Calculated properties

When Zr2NiPdCu2In2 (101) in P-4m2 (outermost layer half a layer of In, subsurface 2 Cu) is calculated with r2SCAN meta-GGA, the E_vac − E_F is 4.54 eV. When CuPdRhS4 (110) in Imma (outermost layer half a layer of Cu, subsurface PdRhS4) is calculated with r2SCAN meta-GGA, the E_vac − E_F is 5.35 eV. When Mg2NbRh3 (10-10) in P-3m1 (outermost layer MgRh, subsurface NbRh) is calculated with r2SCAN meta-GGA, the E_vac − E_F is 3.89 eV. We ran r2SCAN meta-GGA on Ba4Zn3Al (010) in Pmm2 (outermost layer Ba2Zn2, subsurface Ba2ZnAl) and found that its E_vac − E_F is 2.83 eV. We ran r2SCAN meta-GGA on CoGa5 (101) in I4/mcm (outermost layer Ga, subsurface Co) and found that its E_vac − E_F is 4.19 eV. When the (110) surface of CaCuRhO4 in Imma (ending in Ca over 2 O) is calculated with r2SCAN meta-GGA, the E_vac − E_F is 2.44 eV. We ran r2SCAN meta-GGA on Y5Al3C4 (100) in P4/mbm (outermost layer Y, subsurface YAl) and found that its E_vac − E_F is 3.94 eV. We ran r2SCAN meta-GGA on the (10-11) surface of Ba6Ga5N in R-3c (ending in Ga over Ga, Ba, BaGa (out of Ba2Ga) and Ba) and found that its E_vac − E_F is 2.52 eV. We ran r2SCAN+rVV10 on Ba7SrPd3 (11-1) in Cm (outermost layer 2 Ba, subsurface 2 Pd) and found that its E_vac − E_F is 2.36 eV. When MnFe3Si4 (01-12) in R3 (outermost layer half a layer of Si, subsurface Si and FeSi) is calculated with r2SCAN meta-GGA, the E_vac − E_F is 4.73 eV. When LiGaGe (10-10) in P63mc (outermost layer half a layer of Li, subsurface GaGe) is calculated with r2SCAN meta-GGA, the E_vac − E_F is 3.04 eV. We ran r2SCAN meta-GGA on V6O13 (100) in C2/m (outermost layer half a layer of O, subsurface O and V) and found that its E_vac − E_F is 5.57 eV. When V4MoFe (001) in P4/mmm (outermost layer Mo, subsurface V) is calculated with r2SCAN meta-GGA, the E_vac − E_F is 3.93 eV. When Cu2ScO4 (211) in I41/a (outermost layer O, subsurface ScO) is calculated with r2SCAN meta-GGA, the E_vac − E_F is 5.20 eV. We ran r2SCAN meta-GGA on the (110) surface of Pt2Mo-type VNi2 in Immm (ending in VNi2 over VNi2) and found that its E_vac − E_F is 4.95 eV. We ran r2SCAN meta-GGA on Hf8C4N (0001) in R-3m (outermost layer half a layer of N, subsurface 4 Hf) and found that its E_vac − E_F is 4.62 eV.